First-principles data

hydroxylated monoclinic (-111) HfO2 with surface densities of 2.3 × 10¹⁴ cm⁻² terminal OH, 2.3 × 10¹⁴ cm⁻² bridging OH and 2.3 × 10¹⁴ cm⁻² H2O, surface Hf atom (bonded to 7 O; 2.0 Å below the adsorbate-free surface's top heavy atom) beside reacted HF (split into F (on Hf) and H (on O)), coverage 0.76 per nm²; r2SCAN ΔSCF on r2SCAN+rVV10 geometries (remark: its lab check passed, but had no case like this; other products may be lower; less sure for a transition metal in a compound); core-level Hf 4f7/2 binding-energy shift (relative to the substrate's own line): 0.27 eV; initial-state part of the Hf 4f7/2 shift (relative to the substrate's own line): 0.11 eV; final-state (screening) part of the Hf 4f7/2 shift (relative to the substrate's own line): 0.16 eV